Computed values

NbTi2C2 (R-3m); r2SCAN+SOC; density of states within about 0.2 eV of the Fermi level: 0.750 states/eV per atom
NbBSe (R3̄m), +1.5% uniaxial strain along [1-100], other dimensions held; HSE06+D3(BJ); density of states within about 0.2 eV of the Fermi level: 0.164 states/eV per atom; energy relative to the unstrained cell: 2.919 meV/atom; uniaxial stress, positive in tension: 4.591 GPa
BaAuZn2Si (I4mm); MS2; density of states within about 0.2 eV of the Fermi level: 0.357 states/eV per atom
ScPdNi4 (F-43m), +3% uniaxial strain along [110]; SG4; density of states within about 0.2 eV of the Fermi level: 1.181 states/eV per atom; energy relative to the unstrained cell: 7.555 meV/atom; uniaxial stress, positive in tension: 6.291 GPa
Ga₂AlAsSb₂ (I4̄m2), -3% uniaxial strain along [110], other dimensions held; DFT-LDA; density of states within about 0.2 eV of the Fermi level: 0.351 states/eV per atom; energy relative to the unstrained cell: 8.569 meV/atom; uniaxial stress, positive in tension: -4.463 GPa
CoMn (Pm-3m); LAK; density of states within about 0.2 eV of the Fermi level: 1.214 states/eV per atom; mean Fermi velocity: 2.301 10⁵ m/s; spin polarisation near the Fermi level: -80.32 %; largest spin moment on one atom: 3.478 μB
OsCu₅ (Cmmm); DFT (PBEsol); density of states within about 0.2 eV of the Fermi level: 0.709 states/eV per atom; shear modulus (Hill average): 61.70 GPa; Young's modulus (Hill average): 168.0 GPa; Poisson's ratio (Hill average): 0.361; longitudinal speed of sound in a polycrystal: 4.894 km/s; transverse speed of sound in a polycrystal: 2.279 km/s
famatinite Cu₃SbS₄ (I4̄2m), +2% uniaxial strain along [100], other dimensions held; DFT (r2SCAN); density of states within about 0.2 eV of the Fermi level: 0.169 states/eV per atom; energy relative to the unstrained cell: 2.439 meV/atom; uniaxial stress, positive in tension: 1.958 GPa
Rh3Al5 (Cmm2); DFT (PBEsol); density of states within about 0.2 eV of the Fermi level: 0.421 states/eV per atom
B₃GaP₄ (P3m1); DFT (r2SCAN); density of states within about 0.2 eV of the Fermi level: 0.057 states/eV per atom
SrAg4Sb2 (R-3m); rev-vdW-DF2; density of states within about 0.2 eV of the Fermi level: 0.164 states/eV per atom
BiIn₂SbTe₆ (Cm), +4.5% shear strain between [100] and [010]; r2SCAN+D3(BJ) (remark: doubtful: the k-mesh, or the interpolation on it, may be too coarse); density of states within about 0.2 eV of the Fermi level: 0.075 states/eV per atom
W₂RuN (P6̄m2); hybrid DFT (HSE06); density of states within about 0.2 eV of the Fermi level: 0.389 states/eV per atom; mean Fermi velocity: 5.143 10⁵ m/s; shear modulus (Hill average): 159.6 GPa; Young's modulus (Hill average): 419.0 GPa; elastic constant C11: 537.8 GPa; elastic constant C12: 317.2 GPa
Sc2Ni2Ge (Immm); HSE03; density of states within about 0.2 eV of the Fermi level: 0.499 states/eV per atom
LaZn₂Ge₂ (C2/m); HSE12s; density of states within about 0.2 eV of the Fermi level: 0.318 states/eV per atom
Nb4B2SnTe (P-6m2), -2.4% uniaxial strain along [11-20]; r2SCAN+SOC; density of states within about 0.2 eV of the Fermi level: 0.406 states/eV per atom; energy relative to the unstrained cell: 5.910 meV/atom; uniaxial stress, positive in tension: -4.832 GPa